Computed values

r²SCAN+U gives triclinic LiMn$_{2}$O$_{2}$(AsO$_{4}$) [#2] (element: Li) a mean binding energy of the Li of 3.83 eV per atom, a mean voltage for removing all the Li of 3.83 V, a swelling with the Li, against the emptied crystal of 4.8 %, an energy above rivals with all the Li removed of 49 meV per atom and a mean voltage of taking out all its Li of 3.83 V.
r2SCAN predicts that cubic iron iridium silicide (Fe$_{2}$IrSi) [#215] has a largest atomic magnetic moment of 2.96 μ_B, a magnetization of 1.23 T, an abs(P(E$_{F}$)) of 39 % and a ferromagnetic stabilization energy relative to the lowest competing magnetic order of 153 meV per magnetic atom.
r²SCAN+U gives calcite-type iron borate [#167] a density of 4.23 g/cm^3. Experimentally, FeBO3 (R-3c) has a density of 4.28 g/cm³ (trigonal, 298 K, X-ray density).
r²SCAN+U gives orthorhombic calcium cobalt oxide (CaCo$_{3}$O$_{5}$) [#63] a V/N of 10.3 Å^3/atom.